Co at the Σ13 (431)[-111] STGB in fcc Cu, one solute atom per 0.98 nm² by r²SCAN (remark: this method missed its lab check) -> solute binding energy at the most stable site relative to a substitutional site in bulk Cu, negative if bound -0.05 eV